Simulation summary

Q: What does r2SCAN give for TaCoGa (P-62m, no. 189)?
A: The 450 nm reflectance is 54 %, the 550 nm reflectance is 55 %, the 633 nm reflectance is 57 % and the 650 nm reflectance is 57 %.

Task: estimate the r2SCAN result for MgCuAu4Al2 (R-3m).
Answer: Au–Al nearest-neighbor distance 2.68 angstrom, Cu–Au nearest-neighbor distance 2.69 angstrom and Mg–Au nearest-neighbor distance 2.76 angstrom

Task: estimate the r2SCAN result for MnSn3 (P-1, no. 2).
Answer: maximum sphere-projected spin moment 3.76 Bohr magnetons

Task: estimate the r2SCAN+rVV10 result for Eu4Bi3 (I-43d).
Answer: N(EF) 1.36 per eV per atom